Computed values

1. corundum (alumina), Y replacing Al (Y_Al), net spin 1 μB at charge +1 and 0 μB at charge 0: HISS (remark: this method missed its lab check) (0/+) donor level above the valence band 0.88 eV, (0/+) donor level below the conduction band 8.57 eV
2. I/Cu(100) with 7.9 I atoms nm⁻² adsorbed on the originally clean surface, reaction HI(g) → I(surface) + 1/2 H2(g), 1.01 nm² cell: RPBE//r2SCAN+rVV10 (remark: r2SCAN+rVV10 missed its lab check; a rebuilt layer, which a real surface needn't reach) coverage-averaged reaction energy, 0 → this coverage -0.81 eV
3. the aqueous conversion of [Y(C2O4)(H2O)7]⁺ (tricapped trigonal prismatic, singlet, ligand bound by 2 carboxyl O) to [Y(C2O4)(H2O)5]⁺ (capped trigonal prismatic, singlet, ligand bound by 2 carboxyl O), balanced by liquid water; ligand, in any protonation state: oxalate: LC-ωPBE-D3(BJ)/SMD//B3LYP-D4 with no outer waters (remark: not checked against measurements) ΔG°(25 °C) -25.3 kJ mol⁻¹
4. 2-atom Ir cluster on bare Si0.5Ge0.5(100), with buckled dimers (p(2×2)), lowest form found, including any reaction with the surface: r2SCAN+rVV10 (remark: this method missed its lab check; an atom lies within the surface; may include a change of the surface itself; it reacts with the surface, and a lower structure may well be missing) cluster binding energy per atom vs. separated adatoms on the surface (positive = bound) 0.51 eV
5. t-HfO2 (101) slab in vacuum (P42/nmc, 6 cation layers), indexed on a 3.6 × 3.6 × 5.2 Å cell, bare, doped with 1 La for Hf and 1 interstitial H per 45 Å² cell, dopants in the middle layers: one-shot HSE06 on r2SCAN+rVV10 orbitals and geometries (remark: not checked against measurements; the doped film is only metastable) dopant solution energy (H2O and hexagonal La2O3 consumed, monoclinic HfO2 formed) 0.681 eV per La
6. HZO (Cmmm, No. 65), Gd replacing Hf (Gd_Hf): r²SCAN Bader charge of the Gd atom in charge state -1 2.22 e
7. isolated system of two neutral cadmium atoms, lowest electronic state found, spin-unrestricted: scalar-relativistic LDA (remark: unlike r2SCAN's) twice the total spin projection (2S_z) at 0.6 Å 2, twice the total spin projection (2S_z) at 1.5 Å 0.00
8. gas-phase dissociation Ru(PhEt)(chd) → Ru(PhEt) + chd, PhEt: ethylbenzene, chd: 1,3-cyclohexadiene: B2GP-PLYP-D3(BJ)//ωB97X-D3(BJ) (remark: not checked against measurements) 0 K bond dissociation energy 4.11 eV
9. bilayer-stepped 4H-SiC(000-1), otherwise H-saturated, reaction SiH2(g) + CH3* → CH2(SiH3)* (insertion in a surface bond) at a surface Si atom at a step's edge, a neighbouring Si bears H, 2.62 nm² cell: transition-state theory on RPBE//r2SCAN+rVV10 (remark: not checked against measurements; a structure isn't fully relaxed) decadic logarithm of the rate per available site in 1/s, from the gas phase over the barrier, at 1 Torr and 1100 °C -0.5, decadic logarithm of the rate per available site in 1/s, from the gas phase over the barrier, at 1 Torr and 1350 °C 0.0, decadic logarithm of the rate per available site in 1/s, from the gas phase over the barrier, at 1 Torr and 1600 °C 0.5
10. cyclic fragment cyclo[C(CH2CH3)CH2CH2CH2CH2] on Ru/Si-terminated RuSi(110) with CsCl-type structure: optB88-vdW//rev-vdW-DF2 (remark: the same calculation in rev-vdW-DF2 missed its lab check) E_form using CH4 gas and H2 gas as references 4.69 eV
11. stack of α-In2Se3-type Ga2Se3 (fourfold side down), α-In2Se3-type Ga2Se3 (fourfold side up) and α-In2Se3-type Ga2Se3 (fourfold side up) (bottom to top) in AbBcA BaCcB CbAaC stacking, sites lettered from the bottom, anions in capitals: r2SCAN+rVV10 (remark: not checked against measurements) average electrostatic potential at the atoms of layer 2 relative to those of layer 1 (layers numbered from the bottom) 34.8 mV, interlayer electron transfer from layer 1 up to layer 2 -0.82 ×10¹² cm⁻², average electrostatic potential at the atoms of layer 3 relative to those of layer 2 (layers numbered from the bottom) 1204.9 mV, interlayer electron transfer from layer 2 up to layer 3 2.02 ×10¹² cm⁻²
12. bare TiN(100), MoF6 adsorbed on a full inhibitor layer of butanethiol (bound by BuSH → C4H9S* + ½ H2; 5.6 per nm²), 1.78 nm² cell: transition-state theory on r2SCAN+rVV10 (remark: not checked against measurements; its electronic state is in doubt; the adsorbed precursor is ionized, so this holds only at about one per cell; the reference layer relaxed to a lower form; with estimated vibrations) Arrhenius Ea for molecular desorption at 400 °C 0.77 eV, log10 of the prefactor of molecular desorption in s⁻¹ at 400 °C 15.3, lg(k_des/s⁻¹), molecular desorption, T = 250 °C 7.9, lg(k_des/s⁻¹), molecular desorption, T = 400 °C 9.6, lg(k_des/s⁻¹), molecular desorption, T = 550 °C 10.6
13. amorphous Ga2O3 (a-Ga2O3), Ga atom (neighbours O at 1.87, 1.87, 1.89 and 1.92 Å; nearest metal Ga at 2.90 Å; 3.04 Å from the defect) at an O vacancy holding one H (charge 0; as H on metal; the missing O was bonded to 3 Ga; nearest metals Ga at 1.9 Å, Ga at 2.0 Å, Ga at 3.0 Å, Ga at 3.0 Å and Ga at 3.0 Å): LAK on r2SCAN geometries (remark: not checked against measurements; a learned potential made the glass; the isotropic part lacks core polarization; this form is never the stable one in HSE06) ⁶⁹Ga Fermi-contact hyperfine constant 27.0 MHz, ⁶⁹Ga hyperfine tensor principal component with the smallest absolute value 24.9 MHz, ⁶⁹Ga hyperfine tensor eigenvalue of second-largest magnitude 26.5 MHz, largest-magnitude principal value of the ⁶⁹Ga hyperfine tensor 29.7 MHz
14. the gas-phase dissociation SnCl2(OH)⁺ → SnCl(OH)⁺ + Cl: ωB97M-V//ωB97X-D3(BJ) (remark: not checked against measurements) dissociation energy D_0 3.06 eV
15. boron nitride (F-43m, No. 216), laterally shifted antiphase boundary on (110), after sliding sideways from the ideal structure: r²SCAN (remark: not checked against measurements) planar fault energy 3022 mJ/m²
16. the gas-phase reaction Al(NH2)2(NMe2) → Al(NH2)(NMe2) + NH2: a collision-limit estimate on ωB97M-V//PBE0-D3(BJ) (remark: not checked against measurements) log10(k∞,max/s⁻¹) at 200 °C -32.3, log10(k∞,max/s⁻¹) at 300 °C -23.5, log10(k∞,max/s⁻¹) at 400 °C -17.3
17. ZB gallium arsenide, N–vacancy complex (N_As–V_Ga), charge -2, spin 1/2, about C1 symmetry, nucleus: As with 3 Ga at 2.44 to 2.47 Å, with the most spin: HSE eQV_zz/h at the ⁷⁵As nucleus 61.4 MHz, η 0.21, Voronoi spin population of the atom 0.324 electrons, s-orbital spin population in the atom's PAW sphere 0.022 electrons, p-orbital spin population in the atom's PAW sphere 0.162 electrons
18. amorphous InGaZnO4 (a-InGaZnO4), In atom (bonded to 6 O; 4.00 Å from the defect) at an O vacancy holding one H (charge -1; as H on metal; the missing O was bonded to 2 Ga and 1 Zn; nearest metals Ga at 1.6 Å, Zn at 1.6 Å, Ga at 1.9 Å, Zn at 3.6 Å and Ga at 3.8 Å): r²SCAN (remark: such values missed their lab check, which had only other elements; a learned potential made the glass; metals trap two of the electrons, and in HSE06 such forms are almost never as stable as charge +1; includes a lasting rearrangement of the glass) ¹¹⁵In quadrupolar coupling constant C_Q 154 MHz, quadrupole asymmetry parameter η 0.75
19. SbBr⁺ formation from gas-phase SbOBr (e⁻ + SbOBr → SbBr⁺ + O + 2e⁻): ωB97M-V//ωB97X-D3(BJ) (remark: not checked against measurements) 0 K thermochemical threshold energy 12.49 eV
20. oxygen interstitial (O_i) in amorphous In-Ga oxide with In:Ga = 1:1, at a site where it rests at charge 0 as a peroxide ion, with O bonded to In at 2.19 Å, In at 2.24 Å, Ga at 2.33 Å, and O bonded to Ga at 1.87 Å, In at 2.36 Å, Fermi level at the conduction band minimum, against ½O2: DD-PBE0 (remark: a learned potential made the glass; not checked against measurements, and a related check on crystals missed; a single hole may be bound too weakly; one site in one model) ΔEf (charge -1) 0.08 eV
21. bare Co(0001), surface Co atom (bonded to 9 Co, and to O of the adsorbate; 0.1 Å above the adsorbate-free surface's top heavy atom; one of 3 alike) beside reacted MoO2Cl2 (split into ClMoO2 (on Co) and Cl (on Co)), coverage 1.19 per nm²: r2SCAN on r2SCAN+rVV10 geometries (remark: other products may be lower) ground-state partial charge on Co from Bader analysis 0.17 e, final-state Bader charge of Co, including the core-hole charge 0.04 e, ground-state spin moment localized on Co 1.93 μ_B, spin magnetic moment localised on the cobalt site with the core-level vacancy present 0.56 μ_B
22. gaseous Ti(MeCp)(OiPr)3: PBE0-D3(BJ) shortest Ti–C bond distance between the central atom and a ligand 2.370 Å, maximum Ti-C distance between the central atom and its ligands 2.415 Å, shortest Ti–O bond distance between the central atom and a ligand 1.802 Å, maximum Ti-O distance between the central atom and its ligands 1.832 Å, q_IAO of the central Ti 1.42 e, atoms-in-molecules (AIM) charge of the central Ti atom 2.18 e
23. pair of neutral W and Re atoms in vacuum, lowest electronic state found, relative to the separate atoms: scalar-relativistic ωB97M-V (remark: not checked against measurements; lacks spin-orbit coupling, which matters here) E_int at R = 1.8 Å -0.192 eV, E_int at R = 2 Å -2.298 eV
24. monoclinic hafnium oxide, F replacing O (F_O), threefold O site, charge +1, no free-carrier scattering, 1e20 defects/cm³, averaged over directions: PBEsol (partly with r2SCAN force constants) + T-matrix and Boltzmann transport (remark: the same calculation in r2SCAN missed its lab check on dopants that give free carriers; the defect's scattering is probably a little low; the host's anharmonic force constants fit less well than usual) κL reduction at 300 K 3.9 %, Δ(1/κ) at 300 K 3.1 m K/kW